Task: estimate the r2SCAN, with independent particles result for hexagonal Ni₃InGe₂ [No. 191].
Answer: film's extinction coefficient k at 193 nm 2.33 and film's refractive index n at 193 nm 1.43

Task: estimate the r2SCAN, with independent particles result for orthorhombic Zr₃Co₄Ge₂Si₂ [No. 71].
Answer: film's extinction coefficient k at 193 nm 2.28, film's refractive index n at 193 nm 2.09 and thickness for an optical density of 3 at 193 nm 46 nm

Task: estimate the r2SCAN, with independent particles result for tetragonal NiAuIn₄ [No. 123].
Answer: film's extinction coefficient k at 193 nm 1.73, film's refractive index n at 193 nm 0.78 and thickness for an optical density of 3 at 193 nm 67 nm

Task: estimate the r2SCAN with the gap of HSE06, with independent particles result for rhombohedral cobalt(II) titanate [No. 148].
Answer: film's extinction coefficient k at 193 nm 0.67, film's refractive index n at 193 nm 2.28 and thickness for an optical density of 3 at 193 nm 155 nm

Task: estimate the r2SCAN, with independent particles result for YRhSn [P-62m].
Answer: film's extinction coefficient k at 193 nm 2.10 and film's refractive index n at 193 nm 1.38

Task: estimate the r2SCAN, with independent particles result for tetragonal PtAu [No. 123].
Answer: film's extinction coefficient k at 193 nm 1.39, film's refractive index n at 193 nm 1.80 and thickness for an optical density of 3 at 193 nm 77 nm

Task: estimate the r2SCAN, with independent particles result for tetragonal V₈N [No. 136].
Answer: film's extinction coefficient k at 193 nm 2.39, film's refractive index n at 193 nm 1.05 and thickness for an optical density of 3 at 193 nm 47 nm

Q: What does r2SCAN+U with the gap of HSE06, with independent particles give for orthorhombic V₂SiO₅ [No. 70]?
A: The film's extinction coefficient k at 193 nm is 0.50 and the film's refractive index n at 193 nm is 2.04.

Task: estimate the r2SCAN+rVV10, with independent particles result for orthorhombic Sc₃As₂S [No. 71].
Answer: film's extinction coefficient k at 193 nm 1.77 and film's refractive index n at 193 nm 1.86

Q: What does r2SCAN, with independent particles give for orthorhombic Dy₃Pd₂Ga₉ [No. 71]?
A: The film's extinction coefficient k at 193 nm is 2.37 and the film's refractive index n at 193 nm is 1.24.

Task: estimate the r2SCAN+U with the gap of HSE06, with independent particles result for monoclinic Fe₅O(PO₄)₃ [No. 11].
Answer: film's extinction coefficient k at 193 nm 0.28 and film's refractive index n at 193 nm 1.91

Q: What does r2SCAN, with independent particles give for orthorhombic Sr₂AlGe₃ [No. 62]?
A: The film's extinction coefficient k at 193 nm is 1.92 and the film's refractive index n at 193 nm is 1.03.

Task: estimate the r2SCAN+rVV10, with independent particles result for PtCdBi [F-43m].
Answer: film's extinction coefficient k at 193 nm 2.08 and film's refractive index n at 193 nm 1.10

Task: estimate the r2SCAN, with independent particles result for orthorhombic Sc₆CoRu₅ [No. 71].
Answer: film's extinction coefficient k at 193 nm 2.64, film's refractive index n at 193 nm 0.98 and thickness for an optical density of 3 at 193 nm 42 nm

Q: What does r2SCAN, with independent particles give for trigonal ScCu₆Si₂ [No. 164]?
A: The film's extinction coefficient k at 193 nm is 1.89 and the film's refractive index n at 193 nm is 1.52.

Q: What does r2SCAN, with independent particles give for monoclinic Hg₂Tl₇ [No. 12]?
A: The film's extinction coefficient k at 193 nm is 1.53, the film's refractive index n at 193 nm is 0.60 and the thickness for an optical density of 3 at 193 nm is 77 nm.